According to optB86b-vdW, a (110) slab of SnWO4 [I41md, #109] (t_film = 9.5 Å) has a computed direct band gap of 2.044 eV. In experiments on bulk SnWO4 (β (cubic), P213), the band gap is 2.7 eV (direct, approximate).
According to PBE, a (100) slab of TiTaRu2 [Pmma, #51] (t_film = 4.4 Å) has a work function Φ of 4.29 eV.
According to PBE, a (11-20) slab of K2Ba3Sr3 [R3m, #160] (t_film = 3.5 Å) has a D(E) averaged from about 0.2 eV below to about 0.2 eV above EF of 1.783 states/eV per atom.
According to r2SCAN, a neutral Ti vacancy (site 1 of 3) in ZrTiN2 [Amm2] (24-atom cell) has a D(E) averaged from about 0.4 eV below to about 0.4 eV above EF of 0.314 states/eV per atom.
At the PBE level, a (0001) slab of corundum-type Ga2O3 (t_film = 9.1 Å) shows an electron affinity χ of 4.19 eV. Experimentally, Ga2O3 (β) has an electron affinity of 4 eV (bulk).
According to LAK, MgZnO2 [R3m, #160] has a computed width of the largest electronic gap close to EF of 2.415 eV and a computed occupied-unoccupied gap of 2.415 eV. When Mg0.5Zn0.5O (alloy) is measured, the band gap is 4.5 eV (film).
According to MACE-MPA-0 (machine-learned potential), the (001) surface of Li2CrO3 [C2/c] (9.3 Å film) has a surface energy per unit area of 1.17 J/m^2.
At the SevenNet-0 (machine-learned potential) level, MoCr2Ge6 [C222, #21] shows a V/N of 15.0 Å^3/atom.
According to HSE06@PBE, Se substituting for S in ZnCd3S4 [P-43m] (1 in 16) has a computed width of the largest electronic gap close to EF of 2.052 eV and a computed occupied-unoccupied gap of 2.052 eV.
At the MACE-MPA-0 (machine-learned potential) level, a (110) slab of FeNiS4 [P2/m, #10] (t_film = 10.8 Å) shows a surface energy per unit area of 0.35 J/m^2.
According to PBEsol, a (11-20) slab of Co2GaAl2 [P3m1, #156] (t_film = 8.0 Å) has a mean nearest-neighbour distance of 2.388 Å, a z_max − z_min of the slab's atomic positions of 6.159 Å and a smallest interatomic separation of 2.356 Å.
At the PET-OMat-S+D3(BJ) (machine-learned potential) level, Y2ScIn3N6 [C2, #5] shows a shear modulus (VRH average) of 96.12 GPa, a Young's modulus (Voigt–Reuss–Hill average) of 241.3 GPa and a polycrystalline Poisson's ratio ν (Hill average) of 0.255.
At the PBEsol level, Al4N3P [P3m1] shows a D(E) averaged from about 0.4 eV below to about 0.4 eV above EF of 0.075 states/eV per atom.
According to r2SCAN, a neutral oxygen vacancy (V_O) (next to 3 Sn) in Mg2Sn3O8 [P63mc, #186] (relative to the pure elements, supercell of 26 atoms) has a formation energy E_f of 4.37 eV.
According to r2SCAN+SOC, the (11-20) surface of TaNbC2 [R-3m] (9.4 Å film) has a work function Φ of 3.85 eV.
According to RPBE, a (10-10) slab of MoNbAs2 [P-3m1, #164] (t_film = 8.6 Å) has a work function Φ of 4.45 eV.